First-principles data

Ta3TiO6 [R-3] / r2SCAN+U+rVV10 / energy of formation -2.81 eV/atom
AgCs2Sb [Cmcm] / DFT (r2SCAN) / energy of formation -0.51 eV/atom
Mn5SiO12 [Cmmm] / DFT (r2SCAN) / energy of formation -2.14 eV/atom
Ga4Ge3 [I4/mmm] / DFT (r2SCAN) / energy of formation 0.22 eV/atom
Ti7B3 [Pmn21] / DFT (r2SCAN) / energy of formation -0.53 eV/atom
SrZnTe2 [Pmn21] / DFT (r2SCAN) / energy of formation -1.26 eV/atom
Zn2Cu2O3 [I41/amd] / DFT (r2SCAN) / energy of formation -0.99 eV/atom
Bi3O4 [C2/c] / r2SCAN+rVV10 / energy of formation -1.24 eV/atom
SrSiF6·2H2O [C2/m] / DFT (r2SCAN) / energy of formation -2.59 eV/atom
Rh2GeS5 [P-1] / r2SCAN+rVV10 / energy of formation -0.49 eV/atom
Sn8SeS7 [R3] / r2SCAN+rVV10 / energy of formation -0.46 eV/atom
W2Fe4O9 [C2/c] / r2SCAN+U / energy of formation -1.72 eV/atom